Simulation summary

InGaZnO4 in the amorphous state, In atom (neighbours O at 2.05, 2.09, 2.13, 2.13 and 2.22 Å; nearest metal Zn at 2.95 Å; 2.86 Å from the defect) at interstitial H (charge 0; as H on metal; nearest metals Zn at 1.7 Å, In at 1.9 Å, Ga at 2.8 Å, Zn at 2.8 Å and In at 2.9 Å); LAK on r2SCAN geometries (remark: a learned potential made the glass; the structure isn't a minimum in HSE06; the isotropic part lacks core polarization; this form is never the stable one in HSE06); ¹¹⁵In isotropic hyperfine coupling constant: -33.5 MHz; ¹¹⁵In hyperfine interaction along the principal axis of weakest coupling: -33.1 MHz; principal hyperfine parameter A_ii of ¹¹⁵In (second largest in magnitude): -33.5 MHz; largest-magnitude eigenvalue of the In-115 hyperfine matrix: -34.0 MHz
wurtzite Al0.67Sc0.33N(0001) film sandwiched between two Al(111) electrodes under short-circuit boundary conditions, 8 cation planes thick, ordered alloy with zigzag chains of the rarer cation, fcc Al strained to fit the film, abrupt single-domain model, with 1/3 O added for each outermost cation at its top interface, polarized toward the top interface; PBEsol with a finer k-mesh on r2SCAN+rVV10 geometries (remark: not checked against measurements; an electrode reconstructed; an electrode reconstructed in the reference capacitor; includes any change in the interface's reconstruction); oxidation energy of the stoichiometric interface (relative to O2 at 0 K, uncorrected): -4.51 eV per O added
SiH2F(ads) → SiHF(ads) + H(ads) on Si-terminated tetragonal MoSi2(112); RPBE//rev-vdW-DF2 (remark: the path may rise further; only an estimate, as no saddle converged); E_a from the adsorbed reactant: 0.72 eV
cubic RuAl (ruthenium monoaluminide) [#221], step edge parallel to [1-10] between (110) terraces, unreconstructed, one layer high, from the vicinal (3 3 -1) surface with terraces 8.9 Å wide, lowest-energy edge termination in PBEsol at midway chemical potentials, whose least coordinated atom is Al with 7 neighbours, with 0.5 more Al atoms per period than the crystal and its terraces would have; PBEsol (remark: the same calculation in r2SCAN+rVV10 missed its lab check; not converged with the slab's thickness or the k-mesh); formation energy per step period at the center of the chemical potential range bounded by the pure elements: 159 meV; step formation energy β per unit length (chemical potentials halfway between the elemental limits): 37.9 meV/Å; step formation energy per period in the Ru-rich limit (μ_Ru of pure Ru): 467 meV; step formation energy per period in the Al-rich limit (μ_Al of pure Al): -148 meV
cubic yttrium(III) oxide, silicon replacing yttrium, charge -1, C1 symmetry; HSE06 at r2SCAN's lattice; mean separation of the defect's silicon atom from 3 neighbouring oxygen atoms: 1.699 angstrom
sapphire (aluminium oxide), fluorine replacing oxygen, charge 0, spin 1/2, about C2 symmetry, nucleus: Al with 1 F at 1.78 Å and 5 O at 1.85 to 1.97 Å, 2.96 Å from the atom with the most spin, mean of 2 alike; r2SCAN on HSE06 geometries (remark: this charge is never the stable one); ²⁷Al nuclear quadrupole coupling constant (NQCC): -2.68 MHz; local spin population from Voronoi analysis: 0.008 electrons
loss of one O atom from adsorbed RuO2 to the Ru(0001) surface, leaving RuO* and O*, at a CO precoverage of 3.9 per nm², 1.02 nm² cell; harmonic transition-state theory on optB88-vdW//rev-vdW-DF2 (remark: the same calculation in rev-vdW-DF2 missed its lab check on clean surfaces' barriers; any barrier to entering the layer is left out); log₁₀ of the reaction probability per gas-surface collision at 300 °C, without blocking by the layer: 0.0
gaseous WH2F2, name: difluorodihydridotungsten; ωB97M-V//ωB97X-D3(BJ) (remark: the singlet is spin-contaminated, so the true gap may differ much; a ground state's spin is unsure); singlet energy relative to the triplet (without ZPE): 0.00 eV
adsorbed Ni cluster of size n = 5 on Cu(100), lowest form found, unreacted with the surface; r2SCAN+rVV10 (remark: this method missed its lab check; a larger cell may hold a lower, longer shape); adatom detachment energy (one atom, final state an isolated adatom): 0.54 eV
single Mn adatom on θ-TaN(0001), with a full layer of NH in the places of the next N; transition-state theory on rev-vdW-DF2 (remark: the same calculation in r2SCAN+rVV10 missed its lab check on barriers; an idealized termination); rate constant k_hop(25 °C) per path, easiest direction: 0.033 s⁻¹; rate constant k_hop(100 °C) per path, easiest direction: 25 s⁻¹; rate constant k_hop(250 °C) per path, easiest direction: 49000 s⁻¹; rate constant k_hop(400 °C) per path, easiest direction: 3.3e+06 s⁻¹
bare TiN(100) slab, reaction RuCp2 → C10H9Ru* + H* (by C-H scission, on the surface's metal atoms; RuCp2 = bis(cyclopentadienyl)ruthenium) at a full inhibitor layer of aniline (bound by aniline → C6H6N* + ½ H2; 4.5 per nm²), 1.78 nm² cell, gas at 10 Pa; transition-state theory on r2SCAN+rVV10 (remark: not checked against measurements; from a constrained structure, not a true saddle; with estimated vibrations); log10 of the probability of reaction per gas-surface collision at 250 °C: -34.7
Mo(110) slab with a HCOO adsorbate layer, 1.12 nm² cell; optB88-vdW//rev-vdW-DF2 (remark: lies above a mixture of thinner and denser layers in rev-vdW-DF2); mean energy of formation per adspecies at a surface density of 5.3 nm⁻², relative to H2O(g), CH4(g) and H2(g): -0.15 eV; mean energy of formation per adspecies at a surface density of 8.9 nm⁻², relative to H2O(g), CH4(g) and H2(g): 0.37 eV
gaseous [Ga(OEt)]2; PBE0-D3(BJ); distance from the central Ga to the ligand O atom: 2.013 angstrom; intrinsic atomic orbital partial charge on the central gallium: 0.38 e; Bader partial charge on the Ga centre: 0.71 e; M···M distance (M = central atom): 3.200 angstrom
Ir(CH2CHCH2)(CO)3 dissociation into Ir(CO)3 and CH2CHCH2 on the Si-terminated (011) surface of IrSi (lattice axes b < a < c); harmonic transition-state theory on RPBE//rev-vdW-DF2; log10 of the rate constant of the forward reaction in s⁻¹ at 200 °C: 12.9; log10 of the rate constant of the forward reaction in s⁻¹ at 300 °C: 13.0; log10 of the rate constant of the forward reaction in s⁻¹ at 400 °C: 13.1; base-10 logarithm of the per-site reverse rate constant in s⁻¹ at 300 °C and unit coverages: 3.3; log₁₀ of the surface reaction probability per collision from the gas phase at 300 °C: 0.0
added fluorine atom in amorphous TiSi, in one cell, at the highest saddle of the easiest endless path, with nearby atoms Ti 2.10, Ti 2.12, Ti 2.19, Si 2.28 Å away; r²SCAN (remark: a learned potential made the glass); imaginary vibrational frequency of F in the fixed host (lowest of three modes): 162 cm⁻¹; median of the three fluorine vibration frequencies in the frozen-host approximation: 257 cm^-1; highest of the three normal-mode frequencies of fluorine in a rigid host: 369 cm^-1
Fe_Al substitutional defect at the 180° DW on (11-20) in wz-AlN, the armchair inversion boundary, charge 0, one defect per 107 Å² of wall; LDA on r2SCAN+rVV10 geometries (remark: not checked against measurements); binding energy of the defect to the domain wall, positive for attraction: 0.014 eV; abs(ΔE) between the two domains: 0.000 eV